First-principles data

When Cu<sub>17</sub>In<sub>9</sub>Ga<sub>9</sub>RhO<sub>36</sub> (P3m1, no. 156) is calculated with r²SCANh, the density is 6.47 g/cm^3.
We ran DFT-r2SCAN on Ta<sub>2</sub>FeCo<sub>5</sub>Be<sub>2</sub> (P4/mbm, no. 127) and found that its density is 10.74 g/cm^3, its decomposition energy (negative if stable) is 14 meV atom⁻¹, its cohesive energy E<sub>c</sub> is 5.40 eV atom⁻¹ and its total DOS at the Fermi energy is 0.35 per eV per atom.